Computed values

formula & space group & system & functional & remark & excess energy of the island bounded by A steps over that bounded by B steps [meV] & energy difference between A-step and B-step islands (E$_A$ − E_B) per atomic spacing of perimeter [meV] \\
\hline
elemental rhodium (Rh) & Fm$\bar{3}$m & triangular 15-atom Rh islands on the (111) surface, 6×6 cell, unreconstructed, 1 ML high in bulk stacking, all A-step edges (square microfacets) vs. all B-step edges (triangular microfacets) & DFT (PBEsol) & not checked against measurements; includes the corners and the periodic images & 638 & 38.8 \\